Formula	System	Method	Remark	Initial-state oxygen 1s core-electron binding energy minus its mean value in the film without defects [eV]	Initial-state chemical shift of the O 1s XPS binding energy from the same atom's defect-free value [eV]
low-density amorphous structure of InGaZnO₄ at 5.53 grams per cubic centimetre	O atom (bonded to 1 In, 1 Ga and 1 Zn; 3.02 Å from the defect) at an O vacancy holding one H (charge -1; as H on metal; the missing O was bonded to 1 Ga and 2 Zn; nearest metals Zn at 1.8 Å, Zn at 2.5 Å, Ga at 2.7 Å, Zn at 3.4 Å and Ga at 3.8 Å)	r2SCAN	not checked against measurements; a learned potential made the glass; metals trap two of the electrons, and in HSE06 such forms are almost never as stable as charge +1; without the cell's charged background, about 0.2 eV higher per unit of positive charge; with the core hole its sign may differ	-0.27	-0.02